Simulation summary

When Th2SnH4 (I4/mcm) is calculated with r²SCAN, the net magnetization is 0.00 μB per atom.

We ran r²SCAN on ZnGa2TiN4 (P21) and found that its net magnetization is 0.00 μB per atom.